Computed values

Task: estimate the r2SCAN with HSE06's shift result for amorphous Sb55Si15Te23S7 (remark: a learned potential made the glass).
Answer: refractive index n at λ = 1550 nm 5.118

Task: estimate the DFT-r2SCAN result for amorphous Ge$_{0.84}$Al$_{0.16}$O$_{1.92}$ (remark: a learned potential made the glass).
Answer: static dielectric constant ε$_{0}$ 6.30

Task: estimate the DFT-r2SCAN result for amorphous In$_{0.15}$Ge$_{0.25}$Te$_{0.33}$Se$_{0.27}$ (remark: a learned potential made the glass).
Answer: static dielectric constant ε$_{0}$ 20.4

Q: What does DFT-r2SCAN give for amorphous SiBO$_{x}$N$_{y}$ (Si:B = 57:43, O:N = 46:54) (remark: a learned potential made the glass)?
A: The static dielectric constant ε$_{0}$ is 5.79.

Task: estimate the DFT-r2SCAN result for amorphous H-N-Si-C (18 at.% N, 17 at.% Si and 15 at.% C, balance H, 2.217 g/cm3) (remark: a learned potential made the glass).
Answer: static dielectric constant ε$_{0}$ 5.65

Q: What does DFT-r2SCAN give for amorphous Fe$_{0.68}$Co$_{0.1}$B$_{0.22}$ (remark: a learned potential made the glass)?
A: The mass per unit volume is 7.426 g/cm3, the average CN is 12.1, the average bond length is 2.452 Å and the formation energy is 0.00221 eV atom⁻¹.

Task: estimate the DFT-r2SCAN result for amorphous Co$_{0.61}$Ni$_{0.27}$Hf$_{0.12}$ (remark: a learned potential made the glass).
Answer: mass per unit volume 10.15 g/cm3, average CN 12.4, average bond length 2.567 Å and formation energy -0.0407 eV atom⁻¹

Task: estimate the a learned potential result for amorphous Al55Ta45 oxide.
Answer: density (d) 5.327 g/cm3, number density n 74.26 atoms/nm³ and mean cationic coordination number 4.922

Q: What does r2SCAN+rVV10 give for amorphous Zn71W20In9 oxide (remark: a learned potential made the glass)?
A: The mass per unit volume is 6.118 g/cm3, the Young modulus is 70.8 GPa, the mean cationic coordination number ⟨CN⟩ is 4.56, the average bond length is 1.971 Å and the formation energy is -1.79 eV atom⁻¹.

Q: What does r2SCAN with HSE06's shift give for amorphous Zn52Ge30Si18 oxide (remark: a learned potential made the glass)?
A: The refractive index n at λ = 633 nm is 1.805.

Q: What does r2SCAN+D3 give for amorphous Ge$_{0.4}$Sb$_{0.15}$S$_{0.45}$ (remark: a learned potential made the glass)?
A: The formation energy is -0.132 eV atom⁻¹.

Q: What does r2SCAN with HSE06's shift give for amorphous Ge$_{0.15}$Sb$_{0.25}$Se$_{0.6}$ (remark: a learned potential made the glass)?
A: The refractive index n at λ = 1550 nm is 3.013.

Q: What does r2SCAN+rVV10 give for amorphous AlSiBO$_{x}$N$_{y}$ (Al:Si:B = 48:30:22, O:N = 71:29) (remark: a learned potential made the glass)?
A: The mass per unit volume is 2.803 g/cm3, the Young modulus is 137 GPa, the mean cationic coordination number ⟨CN⟩ is 3.91, the average bond length is 1.708 Å and the formation energy is -2.38 eV atom⁻¹.

Q: What does r2SCAN+rVV10 give for amorphous B68Y17P15 oxide (remark: a learned potential made the glass)?
A: The mass per unit volume is 2.774 g/cm3, the Young modulus is 54.0 GPa, the mean cationic coordination number ⟨CN⟩ is 3.89, the average bond length is 1.687 Å and the formation energy is -2.75 eV atom⁻¹.

Task: estimate the a learned potential result for amorphous As24Sb13Ge11.5Se25.8Te25.8.
Answer: density (d) 4.984 g/cm3, number density n 31.47 atoms/nm³ and mean coordination number (MCN) 2.705

Q: What does r2SCAN with HSE06's shift give for amorphous Zr$_{0.5}$Ti$_{0.3}$La$_{0.2}$O$_{1.9}$ (remark: a learned potential made the glass)?
A: The calculated Tauc-plot optical bandgap is 4.51 eV and the refractive index n at λ = 633 nm is 2.220.